First-principles data

a-InGaZnO4 at a low density of 5.24 g/cm³, O atom (bonded to 2 Ga and 1 Zn; to 1 In, 2 Ga and 1 Zn without the defect; 2.83 Å from the defect) at interstitial H (charge -1; as a hydroxyl; nearest metals In at 2.6 Å, Zn at 2.6 Å, Ga at 3.0 Å, Ga at 3.0 Å and Ga at 3.1 Å) by DFT-r2SCAN (remark: such values missed their lab check; a learned potential made the glass; metals trap two of the electrons, and in HSE06 such forms are almost never as stable as charge +1) -> quadrupole coupling C_Q of ¹⁷O 4.75 MHz, field-gradient asymmetry η 0.58